Q: What does rev-vdW-DF2//r²SCAN+rVV10 give for AlCl3 adsorbed on hydroxylated MgO(111), with 13.1 bridging OH per nm² (coverage 1.09 × 10¹⁴ cm⁻², molecular state) (remark: not checked against measurements)?
A: The Ead referenced to 0.5 Al2Cl6 is -2.05 eV.

Task: estimate the rev-vdW-DF2 with HSE06 band edges result for an interstitial C atom (C_i) in zinc blende BP (F-43m, #216) (atoms exchanged with reservoirs of the pure elements) (remark: a lower state may be missing; not checked against measurements).
Answer: ΔHf (EF = E_VBM + Eg/2) 5.60 eV and most stable charge state with the Fermi level at midgap 0.00 e

Q: What does r²SCAN+rVV10 give for Ca-doped BaTiO3 perovskite (4 Ca replacing Ba per 8 f.u.) (single quasirandom supercell optimized at zero stress, Pmm2, pseudocubic axes ordered a ≤ b ≤ c) (remark: not checked against measurements; the perovskite cell's tilts and polarity may come from its cation order)?
A: The average inter-octahedral bond angle at the shared anions is 164.4 degrees.

Task: estimate the DFT-PBEsol result for rutile-type TiO2 with 2 Mg and 4 Ta substituted on the Ti sublattice per 12-formula-unit cell (lowest arrangement found, stress-free, space group Cmmm, the ideal rutile cell's axes a ≤ b, single domain at 0 K and fixed strain) (remark: the same calculation in r2SCAN+rVV10 missed its lab check; undoped rutile TiO2 comes out much too soft).
Answer: lowest principal static dielectric constant 123, second-largest eigenvalue of the total (electronic + ionic) dielectric tensor 150 and static dielectric constant κ along the highest-permittivity principal axis 299

Q: What does scalar-relativistic r²SCAN give for the isolated neutral Nb–La diatomic system (lowest electronic state located, positive if the negative end points away from La)?
A: The dipole moment at a separation of 0.8 Å is 2.54 D, the dipole moment at a separation of 0.9 Å is 3.98 D, the dipole moment at a separation of 1 Å is 4.31 D, the dipole moment at a separation of 1.1 Å is 3.13 D, the dipole moment at a separation of 1.2 Å is 1.32 D and the dipole moment at a separation of 1.3 Å is 0.89 D.

Task: estimate the DFT (r2SCAN) result for interstitial W in amorphous Cu50Ta50 (largest interstitial voids as initial sites, relaxed, arithmetic mean over sites) (remark: a learned potential made the glass).
Answer: Bader charge of W at its equilibrium site -0.33 e, QTAIM atomic volume of W at the equilibrium position 18.2 Å^3, magnetic moment on W at its relaxed site 0.0 μB and shortest interatomic distance from W after relaxation 2.49 angstrom

Q: What does rev-vdW-DF2//r²SCAN+rVV10 give for H2S adsorbed on bare Ge(111), with adatoms and rest atoms (2×2) (coverage 0.60 per nm², intact) (remark: the same calculation in r2SCAN+rVV10 missed its lab check; at best metastable, as a reacted form is lower in r2SCAN+rVV10)?
A: The energy of adsorption, negative when adsorption is favorable is -0.28 eV.

Q: What does LAK on r²SCAN geometries give for an O atom (neighbours In at 2.04 Å (which has 6 O), In at 2.06 Å (5 O), In at 2.07 Å (3 O); 3.63 Å from the defect) at an O vacancy (charge 0; the missing O was bonded to 4 In; nearest metals In at 1.8 Å, In at 2.2 Å, In at 2.3 Å, In at 2.4 Å and Ga at 3.6 Å) in amorphous In-Ga oxide (In:Ga = 3:1) (remark: such values missed their lab check; a learned potential made the glass)?
A: The ¹⁷O quadrupole coupling C_Q (eQV_zz/h) is 4.31 MHz and the electric-field-gradient (EFG) asymmetry η is 0.64.

Task: estimate the DFT-PBEsol result for cation-deficient wurtzite AlN with 2.08% of cation sites vacant to compensate Hf on 6.25% of cation sites ((0001) thin film under 0% biaxial strain, one quasirandom Al44Hf3N48 supercell) (remark: not checked against measurements).
Answer: ε⊥(0) relative to c at fixed strain 8.79 and static dielectric constant parallel to c at constant strain, ε∥^S 10.75

Q: What does DFT (LDA) give for layered hexagonal AlN alloyed with Zn and Si (8.33% and 8.33% of the cation sublattice, respectively), flat layers imposed (in-plane lattice fixed to that of wurtzite (0001) at -2% biaxial strain, one Al40Zn4Si4N48 special quasirandom structure) (remark: not checked against measurements)?
A: The energy relative to the wurtzite film is 586.3 meV per formula unit.

Q: What does r²SCAN-D4/SMD//B3LYP-D4 give for the aqueous cleavage of the Si-Cl bond of SiH3-Cl by HF (3 further explicit waters, etchant at 1 mol/L, associative path) (remark: this method missed its lab check; the change with temperature is unreliable; rough, as its top isn't a saddle)?
A: The log10 of the pseudo-first-order Eyring rate constant per bond in s⁻¹ at 80 °C and 1 mol/L etchant is 6.0.

Q: What does DFT-PBEsol give for Sb on Al's site in alpha-Al2O3 (R-3c) (charge -2, Sb relaxed off the site)?
A: The antimony–oxygen separation (3 closest O atoms neighbouring Sb or its initial position) is 2.09 angstrom, the spring constant for stretching between antimony and each of the 3 closest oxygen atoms adjacent to it or to its initial position is 10.8 eV/Å², the d(Sb–O) for the 4th–6th nearest O atoms among those neighbouring Sb or its original site is 2.75 angstrom and the k_stretch(Sb–O) for the 4th–6th closest O to Sb among those adjacent to it or to its initial site is 2.2 eV/Å².